formula & symmetry & system & theory & result \\
\hline
Au2Pb5O8 & I4/mmm, No. 139 & - & r2SCAN+rVV10 & V/N 15.6 Å³ per atom \\
In7N2P4As & R3m, No. 160 & under uniaxial strain of -2.25% in the [11-20] direction, other dimensions fixed & HISS & elastic strain energy 4.870 meV per atom; uniaxial tensile stress (negative in compression) -3.227 GPa \\